| crystal | space group | system | functional | remark | result |
|---|---|---|---|---|---|
| Ba2HfReO6 | P4/mmm | sheared by +1.12% between the [110] and [001] axes | SCAN | - | near-Fermi-level density of states (DOS, window half-width ≈ 0.2 eV) 0.246 states/eV per atom; strain-induced change in total energy 0.511 meV/atom; shear stress component 1.025 GPa |
| rhombohedral elemental antimony | R-3m | (0001) biaxial strain, ε = +2.25% | PBEsol | doubtful | near-Fermi-level density of states (DOS, window half-width ≈ 0.2 eV) 0.090 states/eV per atom |
| Ba2TiNbO6 | P4/mmm | - | LDA | - | near-Fermi-level density of states (DOS, window half-width ≈ 0.2 eV) 0.194 states/eV per atom |
| CoRhAs | P-62m | P = 4 GPa | PBEsol | - | near-Fermi-level density of states (DOS, window half-width ≈ 0.2 eV) 1.184 states/eV per atom; spin polarization near the Fermi level -85.73 %; largest local spin magnetic moment μ_spin 1.076 Bohr magnetons |
| tantalum(IV) telluride | - | 2D slab, +1.5% in-plane biaxial strain | PBE | - | near-Fermi-level density of states (DOS, window half-width ≈ 0.2 eV) 0.924 states/eV per atom; strain-induced change in total energy 5.376 meV/atom; average in-plane stress σ_2D (+ tensile, − compressive) 1.433 N/m |
| In3BP2As2 | R3m | - | PBE+D3 | - | near-Fermi-level density of states (DOS, window half-width ≈ 0.2 eV) 0.037 states/eV per atom |
| nickel titanium | P4/nmm | P = 7.5 GPa | PBEsol | - | near-Fermi-level density of states (DOS, window half-width ≈ 0.2 eV) 1.107 states/eV per atom; avg. Fermi velocity v_F 2.396 10⁵ m/s; H − H(P-6m2) -212.1 meV/atom |
| dicobalt silicide | P63/mmc | - | PBE | - | near-Fermi-level density of states (DOS, window half-width ≈ 0.2 eV) 0.928 states/eV per atom |